DFT results

We ran HSE06 on r2SCAN geometries on a Zn atom (neighbours O at 1.90, 1.92 and 1.95 Å; H at 1.74 Å; nearest metal In at 2.84 Å; 1.74 Å from the defect) at interstitial H (charge -1; as H on metal; nearest metals Zn at 1.7 Å, In at 2.2 Å, In at 2.4 Å, Zn at 3.1 Å and In at 3.1 Å) in amorphous indium zinc oxide with an atomic In:Zn ratio of 5:1 (remark: such values missed their lab check; a learned potential made the glass; usually not the lowest form at this charge; includes a lasting rearrangement of the glass; the sign means little, as η is near 1) and found that its C_Q (e²qQ/h) of ⁶⁷Zn is -20.3 MHz and its quadrupole asymmetry parameter η is 0.90.

We ran GGA-PBEsol on the band of the Si-O stretch of OH bonded to Hf and Si (one mode per cell) at the reacting site before the step O-HfCl3* + H2O → O-HfCl2(OH)* + HCl (earlier: HfCl4 binds at O-H and loses Cl as HCl) on α-cristobalite SiO2(101) with 4.9 single silanols per nm² (1.6 nm² cell) and found that its bond length averaged over the stretching bonds is 1.685 Å.

When Li/Ga co-doped zinc-blende ZnO (16.7% Li and 16.7% Ga, as fractions of cation sites) (relaxed lattice parameters and positions (zero stress), one Zn32Li8Ga8O48 SQS, no configurational averaging) is calculated with r²SCAN (remark: not checked against measurements), the a-axis lattice constant is 4.513 Å.

We ran DD-PBE0 on HSE06 geometries on Pd on the Ga site (Pd_Ga) in AsGa (charge -1, spin 1, about C3v symmetry, nucleus: Ga with 4 As at 2.45 to 2.47 Å, 3.95 Å from the atom with the most spin, mean of 6 alike) (remark: the ground state is unsure; sensitive to the k-mesh; the isotropic part lacks core polarization) and found that its A_iso(⁶⁹Ga) is 24.5 MHz and its anisotropic part (A∥ − a_iso)/2 of the ⁶⁹Ga hyperfine interaction is 2.81 MHz.

We ran HSE06 on r2SCAN geometries on a Ga atom (bonded to 4 O at 1.79 to 1.87 Å) in amorphous gallium zinc oxide with an atomic Ga:Zn ratio of 2:1 (pristine, quenched model 5) (remark: such values missed their lab check; a learned potential made the glass) and found that its ⁷¹Ga QCC (C_Q) is -20.7 MHz.

We ran r2SCAN+rVV10 with HSE06 band edges on Ta on the Mg site (Ta_Mg) in MgSe2Zn (space group P-4m2, #115) (ordered phase of the alloy) and found that its zero-phonon line for electron capture in charge state +2 is 1.64 eV, its reorganisation energy λ for electron capture by a centre of charge +2 is 0.31 eV, its average phonon energy ⟨ħω⟩ for electron trapping at a defect of charge +2 is 27 meV, its lower bound on the electron–phonon coupling strength (Huang–Rhys S) for electron capture at defect charge +2 is 11.6, its classical barrier for nonradiative electron capture in the +2 charge state is 1.42 eV and its luminescence band width at 300 K for capture of an electron by the defect with charge +2 is 0.31 eV.

We ran HSE on wurtzite GaN with Cr on 16.7% of the cation sites (stress-free, one quasi-random Ga40Cr8N48 cell) (remark: not checked against measurements) and found that its a-axis lattice constant is 3.205 Å and its c-axis lattice constant is 5.145 Å.

We ran r2SCAN on HSE06 geometries on a S–Ti defect pair (S_C–Ti_Si) in 4H-CSi (space group P6_3mc, #186) (4H polytype, charge 0, spin 1, on the quasi-cubic site of C and the quasi-cubic site of Si, about C3v symmetry, nucleus: C with 4 Si at 1.86 to 1.89 Å, 5.31 Å from the atom with the most spin, mean of 3 alike) (remark: in a test radical the isotropic part was over 25% off the all-electron value) and found that its A_iso(¹³C) is 4.66 MHz and its b(¹³C) (where A∥ = a + 2b) is 0.41 MHz.